Simulation summary

Within r²SCAN+D3(BJ), C₁₃H₁₀N₄S₅ (No. 5) is found to have an average distance from the S site to the atoms in its nearest-neighbour shell of 1.654 Å.

WSrBa₂S₆ (No. 12) was studied in hybrid DFT (HSE06), where its average distance from the S site to the atoms in its nearest-neighbour shell equals 2.374 Å.